{"formula": "wurtzite ZnO", "sg": "P63mc", "case": "Ga on Zn's site next to a vacancy of Zn, charge 0, spin 1/2, about C1 symmetry, nucleus: Zn with 4 O at 1.92 to 2.01 Å, 2.01 Å from the atom with the most spin", "xc": "PBEsol on HSE06 geometries", "zinc-67 nuclear quadrupole coupling constant (NQCC) [MHz]": 8.65, "spin-up minus spin-down electron count in the atom's Voronoi cell [electrons]": 0.017}
{"formula": "indium gallium zinc oxide InGaZnO₄", "sg": "P2/m", "case": "zinc-on-gallium antisite defect (ZnGa), Ga and Zn ordered in rows, charge +1, spin 1, about Cs symmetry, nucleus: Zn with 4 O at 1.94 to 1.99 Å, 2.47 Å from the atom with the most spin, mean of 2 alike", "xc": "r²SCAN on HSE06 geometries", "remark": "a mean over unlike nuclei or directions; the sign means little, as η is near 1", "zinc-67 nuclear quadrupole coupling constant (NQCC) [MHz]": 7.66}
{"formula": "diamond cubic Si", "case": "carbon–zinc complex (CSi–ZnSi), charge -1, spin 1/2, about Cs symmetry, nucleus: Zn with 1 C at 2.12 Å and 3 Si at 2.42 to 2.53 Å, part of the defect, 2.51 Å from the atom with the most spin", "xc": "HSE06", "zinc-67 nuclear quadrupole coupling constant (NQCC) [MHz]": 29.8, "EFG asymmetry (V_xx − V_yy)/V_zz": 0.53, "spin-up minus spin-down electron count in the atom's Voronoi cell [electrons]": 0.120, "N_s↑ − N_s↓ in the atom's PAW sphere [electrons]": -0.003, "p-orbital spin population in the atom's PAW sphere [electrons]": 0.048, "d contribution to the site's PAW-sphere spin magnetisation [electrons]": 0.011}
{"formula": "α-quartz SiO2", "sg": "P3221", "case": "Zn on Si's site, charge -1, spin 1/2, about C2 symmetry, nucleus: Zn with 4 O at 1.84 to 1.86 Å, part of the defect, 1.84 Å from the atom with the most spin", "xc": "HSE06", "zinc-67 nuclear quadrupole coupling constant (NQCC) [MHz]": -22.6, "EFG asymmetry (V_xx − V_yy)/V_zz": 0.19, "spin-up minus spin-down electron count in the atom's Voronoi cell [electrons]": 0.152, "N_s↑ − N_s↓ in the atom's PAW sphere [electrons]": -0.015, "p-orbital spin population in the atom's PAW sphere [electrons]": -0.003, "d contribution to the site's PAW-sphere spin magnetisation [electrons]": 0.178}